{"compound": "the reaction MoCl4* + H* → MoCl3* + HCl* on Si-terminated tetragonal MoSi2(112)", "method": "RPBE//rev-vdW-DF2", "remark": "this method puts whole depositions too far uphill", "ΔEr (each adsorbed species calculated separately) [eV]": -0.55}
{"compound": "the reaction Ru(cod)* → Ru(cyclo[CCH2CH2CHCHCH2CH2CH])* + H* on Ru(0001)", "system": "cod: 1,5-cyclooctadiene", "method": "rev-vdW-DF2", "remark": "this method puts whole depositions too far uphill", "ΔEr (each adsorbed species calculated separately) [eV]": -0.49}
{"compound": "reaction Ir(MeCp)(chd)* → Ir(cyclo[CH2CHCHCHCHCH])(MeCp)* + H* on Ir(211)", "system": "chd: 1,3-cyclohexadiene", "method": "rev-vdW-DF2", "remark": "this method puts whole depositions too far uphill; a pose with a barely broken bond is lower", "ΔEr (each adsorbed species calculated separately) [eV]": -1.24}
{"compound": "SiO* → O* + Si* on Si-terminated PtSi(011) (b < a < c setting)", "method": "r²SCAN+rVV10//rev-vdW-DF2", "remark": "not checked against measurements; the surface itself rearranges", "ΔEr (each adsorbed species calculated separately) [eV]": 0.76}
{"compound": "dissociation of adsorbed CH₂N into CH₂* and N* on Si-terminated Mo₅Si₃(110)", "method": "RPBE//rev-vdW-DF2", "remark": "not checked against measurements", "ΔEr (each adsorbed species calculated separately) [eV]": -0.30}
{"compound": "H-terminated Si(110) except at the reaction site", "system": "reaction SiHCl(g) → SiHCl* (addition to dangling bonds; the Si atom bridges the two sites) at two bonded surface atoms (bare Ge and bare Ge), 1.25 nm² cell", "method": "HSE06-D3(BJ)//r²SCAN+rVV10", "remark": "not checked against measurements", "reaction energy from separated reactants to product [eV]": -2.56}
{"compound": "clean Mo(110)", "system": "reaction MoF6 → MoF4* + F* + F* (in which further bonds part too), 1.12 nm² cell", "method": "optB88-vdW//r²SCAN+rVV10", "remark": "not checked against measurements; other bonds change too", "adsorbed-product state energy with respect to the isolated reactants (with annealing of the surface) [eV]": -5.32}
{"compound": "the reaction CH3CCH* → CH2CCH* + H* on Si-terminated NiSi2(111)", "method": "optB88-vdW//rev-vdW-DF2", "remark": "not checked against measurements", "ΔEr (each adsorbed species calculated separately) [eV]": 0.35}
{"compound": "the reaction CO* → C* + O* on Ru/Si-terminated CsCl-type RuSi(110)", "method": "optB88-vdW//rev-vdW-DF2", "remark": "not checked against measurements", "ΔEr (each adsorbed species calculated separately) [eV]": 0.95}
{"compound": "amorphous SiO2 with 4.1 OH per nm²", "system": "reaction [C4H9O3P]H* + Hf(NEtMe)4 → [C4H9O3P]Hf(NEtMe)3* + HNEtMe (Hf(NEtMe)4 = tetrakis(ethylmethylamido)hafnium) at a full inhibitor layer of butylphosphonic acid (bound by BuPO3H2 + OH* → PC4H10O3* + H2O; 3.4 per nm²), 1.45 nm² cell", "method": "HSE06-D3(BJ)//r²SCAN+rVV10", "remark": "not checked against measurements; a chelated product may be lower; one patch of a glass that a learned potential made; the slab has a lower form", "energy of the adsorbed products relative to the separated reactants [eV]": -1.81, "overall reaction energy, separated reactants to separated products [eV]": -1.52}
{"compound": "strained Si(001)-2x1:Cl (−1.5% in-plane, negative for compression)", "system": "reaction Sn (second layer) + Si (top layer) → Sn (top layer) + Si (second layer) (direct exchange between the top two layers; the two bonded atoms swap places directly, with no adatom or vacancy to help), 2.29 nm² cell", "method": "r²SCAN+rVV10", "remark": "not checked against measurements", "energy of the products relative to the reactants [eV]": -0.05}
{"compound": "CH₃C(CH₃)NC(ads) → CH₃C(CH₂)NC(ads) + H(ads) on NiSi(111) with mixed Ni/Si termination", "method": "r²SCAN+rVV10//rev-vdW-DF2", "remark": "not checked against measurements; the surface itself rearranges", "ΔEr (each adsorbed species calculated separately) [eV]": -0.48}
{"compound": "amorphous HfO₂ with 6.7 OH/nm²", "system": "reaction HfCl4 → HfCl3* + Cl* at a full inhibitor layer of butylamine (bound by BuNH2 + OH* → C4H10N* + H2O; 4.2 per nm²), less one molecule per cell,, 1.19 nm² cell", "method": "HSE06-D3(BJ)//r²SCAN+rVV10", "remark": "not checked against measurements; one patch of a glass that a learned potential made", "energy of the adsorbed products relative to the separated reactants [eV]": -2.10}
{"compound": "reaction RhCp(CO)2* → RhCp(CO)* + CO* on Si-terminated MnP-type RhSi(011) (axes b < a < c)", "method": "r²SCAN+rVV10//rev-vdW-DF2", "remark": "this method puts whole depositions too far uphill", "ΔEr (each adsorbed species calculated separately) [eV]": -0.69}
{"compound": "the reaction Al(C2H5)Cl* → Al(C2H5)* + Cl* on Al/Rh-terminated RhAl(110)", "method": "rev-vdW-DF2", "remark": "this method puts whole depositions too far uphill", "ΔEr (each adsorbed species calculated separately) [eV]": -0.02}
{"compound": "Si₂N₂O (amorphous)", "system": "reaction Si-O + H2 → Si-H + H-O of one molecule with one Si-O bond, at one 1.65 Å bond picked as typical, with the attacked Si bonded to 1 O and 3 N, and the leaving O to 2 Si at an angle of 115° to the bond", "method": "rev-vdW-DF2 on r²SCAN+rVV10 geometries", "remark": "the same calculation in r2SCAN+rVV10 missed its lab check on reaction energies; a learned potential made the glass; other bonds change too", "energy of the product minus that of the free molecule plus the empty glass [eV]": 2.12}
{"compound": "CH₂CH* → CH₂* + CH* on Si-terminated NbSi₂(101̄2)", "method": "RPBE//rev-vdW-DF2", "remark": "not checked against measurements", "ΔEr (each adsorbed species calculated separately) [eV]": -0.14}
{"compound": "clean W(110)", "system": "reaction Hf(NEtMe)4 → C12H31HfN4* + H* (by C-H scission; Hf(NEtMe)4 = tetrakis(ethylmethylamido)hafnium) at a full inhibitor layer of trimethoxy(propyl)silane (bound by Si(nPr)(OMe)3 → SiC5H13O2* + CH2O* + ½ H2; 2.0 per nm²), 1.48 nm² cell", "method": "r²SCAN+rVV10", "remark": "not checked against measurements; a product has no bond to the surface, and might desorb; the inhibitors move aside, over an unknown barrier", "energy of the adsorbed products relative to the separated reactants [eV]": -0.02}
{"compound": "the reaction CO2* → CO* + O* on N/Ti-terminated TiN(100)", "method": "rev-vdW-DF2", "remark": "not checked against measurements", "ΔEr (each adsorbed species calculated separately) [eV]": 0.19}
{"compound": "amorphous Al₂O₃ with 7.2 OH/nm²", "system": "reaction OH* + nPrCOOH → C4H7O2* + H2O (nPrCOOH = butanoic acid), 1.11 nm² cell", "method": "HSE06-D3(BJ)//r²SCAN+rVV10", "remark": "not checked against measurements; one patch of a glass that a learned potential made; the slab has a lower form", "energy of the adsorbed products relative to the separated reactants [eV]": -1.07, "annealed-surface reaction energy, separated reactants to separated products [eV]": -0.92}
{"compound": "the reaction cyclo[CH2CH2CH2CHCH]* → cyclo[CH2CH2CHCHCH]* + H* on N-terminated ε-TaN(10-11)", "method": "rev-vdW-DF2", "remark": "not checked against measurements", "ΔEr (each adsorbed species calculated separately) [eV]": -0.55}
{"compound": "reaction Al(CH3)3* → Al(CH3)2* + CH3* on Al/Ni-terminated NiAl(110) precovered with 7.5 Cl per nm²", "system": "0.94 nm² cell", "method": "rev-vdW-DF2", "remark": "this method puts whole depositions too far uphill; the layer rearranges into a higher form than its reference, and a lower one may exist", "ΔEr (each adsorbed species calculated separately) [eV]": -0.61}
{"compound": "amorphous Si₂₈B₂₄N₅₄C₈H₁₀ cell representing SiBCN with 8 at.% H", "system": "reaction B-N + H2O → B-OH + H-N of one molecule with one B-N bond, at one 1.49 Å bond picked as typical, with the attacked B bonded to 2 N and 1 C, and the leaving N to 1 B and 2 Si at angles of 104° and 129° to the bond", "method": "rev-vdW-DF2 on r²SCAN+rVV10 geometries", "remark": "the same calculation in r2SCAN+rVV10 missed its lab check on reaction energies; the glass is a bond-switching model; this glass's gap and easiest reactions may be those of defects", "energy of the product minus that of the free molecule plus the empty glass [eV]": -0.67}
{"compound": "breakdown of CHOH already adsorbed on Co/Si-terminated CoSi(100) into CH* and OH*", "method": "optB88-vdW//rev-vdW-DF2", "remark": "not checked against measurements", "ΔEr (each adsorbed species calculated separately) [eV]": -1.06}